Q: What does rSCAN give for a sheet of TaSnS3Se (+1% biaxial strain in its plane) (remark: doubtful)?
A: The work function is 5.46 eV.

Task: estimate the PET-MAD-S 1.6 (machine-learned potential) result for NbSiC$_2$ in P3m1 (ε_[0001] = +2.4%, uniaxial).
Answer: V/N 12.4 Å3/atom

Q: What does DFT (PBEsol) give for Hf$_3$ZrO$_8$ in Cm (remark: doubtful)?
A: The directionally averaged hole effective mass (harmonic mean) is 4.708 m_e.

Task: estimate the DFT-LDA result for InAlGaScO$_6$ in R3 (ε_[0001] = +1.5%, uniaxial).
Answer: mean transverse normal strain -0.360 %